First-principles data

Q: What does HSE06-D3(BJ)//r2SCAN+rVV10 give for the etch step (*Si)2(*SiF)SiF + F(g) → (*Si)2SiF2 + *SiF• (F• breaking the Si-Si dimer bond; biaxially strained by -2%) on Si(100)-2×1 with the dangling bond of every dimer atom saturated by one F (simulation cell of 1.14 nm²) (remark: its k-points omit Γ, so the gap may be too wide)?
A: The calculated gap of the thin slab with its surface states (before the step) is 1.87 eV, the highest occupied level of the slab (before the step, relative to vacuum) is -6.96 eV, the lowest unoccupied level of the slab (before the step, relative to vacuum) is -5.09 eV and the calculated gap of the thin slab with its surface states (with the products adsorbed) is 1.53 eV.

Q: What does HSE06-D3(BJ)//r2SCAN+rVV10 give for the reaction O-H* + SnI4 → O-SnI3* + HI (first ligand exchange) on monoclinic HfO2(-111) hydroxylated to 2.3 terminal OH/nm² and 2.3 bridging OH/nm² (in-plane supercell area of 1.31 nm²)?
A: The calculated gap of the thin slab with its surface states (before the step) is 5.93 eV, the highest occupied level of the slab (before the step, relative to vacuum) is -7.75 eV, the lowest unoccupied level of the slab (before the step, relative to vacuum) is -1.82 eV, the calculated gap of the thin slab with its surface states (after the step, with any gaseous product gone) is 3.40 eV, the highest occupied level of the slab (after the step, with any gaseous product gone, relative to vacuum) is -7.21 eV and the lowest unoccupied level of the slab (after the step, with any gaseous product gone, relative to vacuum) is -3.81 eV.

Task: estimate the HSE06-D3(BJ)//r2SCAN+rVV10 result for the reaction O-H* + GeF4 → O-GeF3* + HF (first ligand exchange) on α-cristobalite SiO2(101) with 4.9 single silanols per nm² (1.63 nm² cell) (remark: the saddle covers only part of the step).
Answer: calculated gap of the thin slab with its surface states (at the transition state) 7.56 eV

Q: What does HSE06-D3(BJ)//r2SCAN+rVV10 give for the etch step H2O2(g) → H2O (near the surface, with no covalent bond to it) + O (on a further Ge and its neighbour Si), with the surface's Ge-Si parted (the first reaction of H2O2 near the Si-Si back bond of (*GeH)(*Si)2SiH) on Si0.5Ge0.5(100)-(2×1), with one H on each dimer atom (near the site: one Si that starts bonded to Si at 2.35, Ge at 2.38, Ge at 2.40 and Ge at 2.41 Å, 1.22 nm² cell) (remark: a structure isn't fully relaxed; its k-points omit Γ, so the gap may be too wide; one random arrangement of the alloy)?
A: The calculated gap of the thin slab with its surface states (at the transition state) is 0.95 eV.

Task: estimate the HSE06-D3(BJ)//r2SCAN+rVV10 result for the reaction O-SiH2(NEt2)* + H2O → O-SiH2(OH)* + HNEt2 (co-reactant's ligand exchange; following O-H* + SiH2(NEt2)2 → O-SiH2(NEt2)* + HNEt2; the grafted Si is bonded to one O of the surface) on α-Al2O3(0001) bearing 15.3 bridging OH per nm² (hydroxylated) (in-plane supercell area of 1.37 nm²).
Answer: calculated gap of the thin slab with its surface states (before the step) 5.22 eV, highest occupied level of the slab (before the step, relative to vacuum) -5.94 eV, lowest unoccupied level of the slab (before the step, relative to vacuum) -0.72 eV, calculated gap of the thin slab with its surface states (at the transition state) 5.69 eV, calculated gap of the thin slab with its surface states (after the step, with any gaseous product gone) 5.93 eV and highest occupied level of the slab (after the step, with any gaseous product gone, relative to vacuum) -6.82 eV

Q: What does HSE06-D3(BJ)//r2SCAN+rVV10 give for the etch step *Ga + *NH + HF(g) + H2O(g) → *Ga-F + *NH-H + H2O(g) (HF splitting its H-F bond over Ga and NH, with H2O as the proton's relay) on GaN(10-10), with one F on each top Ga and one H on each top N (0.99 nm² cell) (remark: the product has a lower form)?
A: The calculated gap of the thin slab with its surface states (after the step, with any gaseous product gone) is 3.86 eV, the highest occupied level of the slab (after the step, with any gaseous product gone, relative to vacuum) is -8.99 eV and the lowest unoccupied level of the slab (after the step, with any gaseous product gone, relative to vacuum) is -5.13 eV.

Q: What does r2SCAN+rVV10 give for the etch step (*Ge)(*GeH)2GeF + HF(g) + NH3(g) → (*GeH)2GeF2 + *GeH + NH3(g) (HF breaking the Ge-Ge back bond, with NH3 as the proton's relay) on H/Ge(110) at a coverage of one H on every top-layer Ge atom (simulation cell of 1.36 nm²) (remark: its k-points omit Γ, so the gap may be too wide)?
A: The calculated gap of the thin slab with its surface states (before the step) is 2.13 eV and the calculated gap of the thin slab with its surface states (after the step, with any gaseous product gone) is 2.15 eV.

Q: What does r2SCAN+rVV10 give for the etch step (*NH)(*O)SiF2 + HF(g) + HF(g) → (*NH)SiF3 + *OH + HF(g) (HF breaking the Si-O back bond, with a second HF as the proton's relay; once the site has reacted with 1 HF) on non-crystalline Si2N2O with functional groups at areal densities of 1.7 nm⁻² (NH2), 3.4 nm⁻² (OH) and 3.4 nm⁻² (NH) (at the Si initially bonded to F at 1.58 and 1.60 Å, O at 1.62 Å and N at 1.68 Å, breaking its 1.62 Å bond, 1.18 nm² cell) (remark: one patch of a glass that a learned potential made; one site of one small amorphous model; the surface is metastable, as it has a lower form)?
A: The calculated gap of the thin slab with its surface states (before the step) is 4.40 eV.